{"compound": "Ir₂Cu₃Al₃", "space_group": "P3m1, No. 156", "method": "SevenNet-0 (machine-learned potential)", "arithmetic mean of the Voigt and Reuss shear moduli [GPa]": 28.10, "VRH Young's modulus [GPa]": 77.97, "elastic stiffness constant C11 [GPa]": 176.2, "elastic stiffness constant C12 [GPa]": 113.2, "elastic stiffness constant C13 [GPa]": 75.06, "elastic stiffness constant C33 [GPa]": 165.2}
{"compound": "NaLiMnBr₂Cl₂", "space_group": "Pm, No. 6", "method": "r2SCAN", "arithmetic mean of the Voigt and Reuss shear moduli [GPa]": 12.64, "VRH Young's modulus [GPa]": 31.59, "highest spin magnetic moment among all atomic sites [μ_B]": 4.581, "mixing enthalpy with respect to Pmm2 Li₂MnBr₂Cl₂ and Pmm2 Na₂MnBr₂Cl₂ [meV/atom]": -1.322, "Hill-averaged Poisson ratio": 0.250, "polycrystalline P-wave velocity [km s⁻¹]": 3.484}